{"compound": "monoclinic Sr6AsP3", "space_group": "Cm", "method": "PBEsol", "mean distance from P to its 8 nearest neighbours [Å]": 3.185, "mean distance from As to its 8 nearest neighbours [Å]": 3.210}